Calculated properties

| compound | space group | theory | result |
|---|---|---|---|
| MnPd4Pt4 | I4/mmm | r2SCAN with spin–orbit coupling | orbital moments (spins along c, Mn) 0.027 μB; orbital moments (spins along c, Pd) 0.015 μB; orbital moments (spins along c, Pt) 0.058 μB; orbital moments (spins along [110], Mn) 0.029 μB; orbital moments (spins along [110], Pd) 0.012 μB; orbital moments (spins along [110], Pt) 0.068 μB |
| SrMnAs2 | P4/nmm | r2SCAN with spin–orbit coupling | orbital moments (spins along c, Mn) 0.018 μB; orbital moments (spins along a, Mn) 0.015 μB |
| MgMnPdAu | F-43m | r2SCAN with spin–orbit coupling | orbital moments (spins along c, Mn) -0.006 μB; orbital moments (spins along a, Mn) 0.001 μB |
| V2Pd9Cu | P4/mmm | r2SCAN with spin–orbit coupling | orbital moments (spins along c, V) 0.007 μB; orbital moments (spins along a, V) 0.013 μB |
| CuCrS2 | R3m | r2SCAN with spin–orbit coupling | orbital moments (spins along c, Cr) -0.016 μB; orbital moments (spins along a, Cr) -0.019 μB |
| Ti6Fe5Co | Cmmm | r2SCAN with spin–orbit coupling | orbital moments (spins along c, Co) 0.040 μB; orbital moments (spins along b, Co) 0.040 μB |
| Mn2NbSe6 | C2/m | r2SCAN with spin–orbit coupling | orbital moments (spins along [−0.46 0 1], Mn) 0.030 μB; orbital moments (spins along [−0.46 0 1], Nb) -0.010 μB; orbital moments (spins along b, Mn) 0.028 μB |
| V2RhIr3 | Cmmm | r2SCAN with spin–orbit coupling | orbital moments (spins along c, Rh) 0.014 μB |
| TiFeGa5 | P4/mmm | r2SCAN with spin–orbit coupling | orbital moments (spins along c, Fe) 0.046 μB |
| CsLiMnS2 | I-4m2 | r2SCAN with spin–orbit coupling | orbital moments (spins along c, Mn) 0.007 μB; orbital moments (spins along [1 −1 0], Mn) 0.006 μB |
| LaCo2SnSb | P4/nmm | r2SCAN with spin–orbit coupling | orbital moments (spins along a, La) -0.008 μB |
| MgMnCo2C | P4/mmm | r2SCAN with spin–orbit coupling | orbital moments (spins along [0.08 0.08 1], Mn) 0.014 μB; orbital moments (spins along [0.08 0.08 1], Co) 0.044 μB; orbital moments (spins along [1 −1 0], Mn) 0.021 μB |